DFT results

r2SCAN gives In5NAsPSb2 [Pm, no. 6] (remark: doubtful: it includes the strain energy of another functional's geometry) an enthalpy of mixing ΔH_mix from the R3m end members In5NP2Sb2 and In5NAs2Sb2 of 0.538 meV per atom.